Computed values

With PET-OMat-S+D3(BJ) (machine-learned potential), we obtain for Cd4Be3S6Se (R3m) a ΔE_f of -0.69 eV atom⁻¹.
Calculations on V3W2 (R-3m) with SevenNet-l3i5 (machine-learned potential) yield a VRH shear modulus G of 44.49 GPa, a Hill Young's modulus E_H of 125.2 GPa, an elastic stiffness coefficient c11 of 270.1 GPa, an elastic stiffness coefficient c12 of 177.9 GPa, an elastic stiffness coefficient c13 of 210.8 GPa and an elastic stiffness coefficient c33 of 329.9 GPa.
With DFT (r2SCAN), we obtain for Cs2PbF6 (Fm-3m) an electron effective mass of 1.14 m₀.
Calculations on H4NiO2F2 (C2/m) with r2SCAN+rVV10 yield an average Ni-site bond length (4 nearest neighbors) of 2.001 angstrom.
With WC, we obtain for CdPb4Se5 (I4/mmm) a computed bandgap of 0.16 eV.
Calculations on NiAl2 (C2/m) (+1.5% (100) biaxial strain) with rSCAN yield a D(E) averaged from about 0.2 eV below to about 0.2 eV above E_F of 0.371 states/eV per atom.
Calculations on Li4RhAg3 (R-3m) with DFT (r2SCAN) yield an average volume per atom of 14.2 Å3/atom.
With hybrid DFT (HSE06), we obtain for Pb2TiO4 (I4/mmm) (pressure: 12 GPa) a cell length a of 3.807 angstrom, a c-axis length of 12.55 angstrom, a ρ of 9.612 g cm⁻³ and a mean nearest-neighbour (NN) spacing of 2.070 angstrom.